Calculated properties

| compound | space group | system | theory | calculated band gap [eV] |
|---|---|---|---|---|
| Sr2Pt2GaSn3 | P1 | - | PBEsol | 0.00 |
| Sc2AlInN4 | Pm | - | DD-r2SCANH | 3.93 |
| Mg2InBi | Pmmn | (1 0 0) surface, 10.5 Å thick layer | PBEsol+D3(BJ) | 0.00 |
| RhNbO4 | P2/c | (0 1 0) surface, 17.1 Å thick layer | HSE06 | 2.22 |
| iridium monoboride (IrB) | Cmcm | (1 0 0) surface, 6.0 Å thick layer | HSE06 | 0.00 |
| AgInBi | F-43m | (1 1 0) surface, 12.0 Å thick layer | HSE06 | 0.00 |
| monocalcium aluminate (CaAl2O4) | P21/m | (0 1 0) surface, 9.4 Å thick layer | HSE06 | 5.34 |
| MgAg2GeSe4 | I-4 | (1 0 0) surface, 14.8 Å thick layer | PBEsol | 0.87 |